Simulation summary

compound, symmetry, case, functional, spin-up minus spin-down electron count in the atom's Voronoi cell [electrons]
diamond cubic Si, "Fd-3m, #227", "carbon interstitial paired with a substitutional carbon impurity, charge -1, spin 1/2, about C2v symmetry, nucleus: C with 1 C at 1.44 Å and 2 Si at 1.89 Å, part of the defect and with the most spin", r2SCAN on HSE06 geometries, 0.593